| compound | system | theory | remark | result |
|---|---|---|---|---|
| reduced-density amorphous InGaZnO₄ (ρ = 4.75 g cm⁻³) | O atom (of a hydroxyl; neighbours In at 2.18 Å (which has 5 O), In at 2.26 Å (5 O), In at 2.28 Å (5 O); H at 0.999 Å; 1.0 Å from the defect) at interstitial H (charge +1; as a hydroxyl; nearest metals In at 2.5 Å, In at 2.5 Å, Zn at 2.6 Å, In at 2.7 Å and In at 2.7 Å) | DFT-r2SCAN | such values missed their lab check; a learned potential made the glass | ¹⁷O quadrupolar coupling constant C_Q -4.33 MHz; asymmetry parameter η of the electric field gradient tensor 0.45 |
| loss of one H atom from adsorbed CH₃N(C)CH₂C(CH₂)O to the Ni(111) surface, leaving CH₃N(C)CH₂C(CH)O* and H* | - | rev-vdW-DF2 | not checked against measurements | ΔE_rxn (species adsorbed separately) 0.03 eV |